Simulation summary

Within r²SCAN, the recoil ejection of HfCl from the surface of reconstructed m-HfO<sub>2</sub>(001) (initially bare) with 2.8 per nm² of O→2 Cl substitutions (kick along the outward normal to the group HfCl as a whole with ligands that it shared with its neighbours, which has 5 Hf-O, 1 Hf-Cl and 1 Cl-Hf bonds to the surface and whose Hf lies 3.62 Å below the highest atom, 1.06 nm² cell at 0 K) is found to have a pre-recoil average Bader net charge of the chlorine atoms bonded to it of -0.71 e, a pre-recoil average Bader net charge of the hafnium atoms bonded to it of 2.56 e and a pre-recoil average Bader net charge of the oxygen atoms bonded to it of -1.27 e.